DFT results

Zn3PbSeTe3 (No. 25), lattice fixed to that of PbCd3SeTe3 / r2SCAN / lowest optical phonon at the zone centre (negative if imaginary) 38.37 cm⁻¹ / mean electronic relative permittivity 8.064 / long-wavelength refractive index (mean over directions) 2.840
AgPtZn2 (No. 47) / r2SCAN / lowest optical phonon at the zone centre (negative if imaginary) 73.51 cm⁻¹
Ag2Zn (I4/mmm), +2.4% biaxial strain in the (100) plane, other dimensions held / r2SCAN / lowest optical phonon at the zone centre (negative if imaginary) 74.49 cm⁻¹
Sn2Au4Se3STe2 (No. 1), lattice fixed to that of Ag4Sn2Se3STe2 / r2SCAN / lowest optical phonon at the zone centre (negative if imaginary) 31.92 cm⁻¹
GaBrI2 (Cm), on the lattice of AlBrI2 / HSE06+D3 / lowest optical phonon at the zone centre (negative if imaginary) 26.73 cm⁻¹
Gd3ScO (Pm-3m), -1.2% biaxial strain in the (001) plane / r2SCAN (remark: not the ground state) / lowest optical phonon at the zone centre (negative if imaginary) 85.27 cm⁻¹
Pd4Se (No. 114), uniaxial strain ∥ [001]: +1.2% / r2SCAN / lowest optical phonon at the zone centre (negative if imaginary) 65.36 cm⁻¹
Ca2SiGeO6 (No. 26) / PBEsol / lowest optical phonon at the zone centre (negative if imaginary) 52.51 cm⁻¹ / mean electronic relative permittivity 3.249 / long-wavelength refractive index (mean over directions) 1.802
SnPbSSe (No. 166), (0001) in-plane biaxial strain of -3% / r2SCAN / lowest optical phonon at the zone centre (negative if imaginary) -46.29 cm⁻¹
Al4CuAg2Ir (No. 156), uniaxial strain ∥ [11-20]: -1.6% / PBEsol / lowest optical phonon at the zone centre (negative if imaginary) 43.38 cm⁻¹
Bi2SnAu3 (No. 139) / r2SCAN / lowest optical phonon at the zone centre (negative if imaginary) 19.27 cm⁻¹
Re4S4Te3Se (R3m), +1% biaxial strain in the (0001) plane, other dimensions held / PBEsol / lowest optical phonon at the zone centre (negative if imaginary) 86.60 cm⁻¹